KTaSe3 in #186 by r2SCAN → ratio of the DOS at EF to the average DOS on the emptier side 0.27, electronic density of states (DOS) averaged over the emptier side 0.29 per eV per atom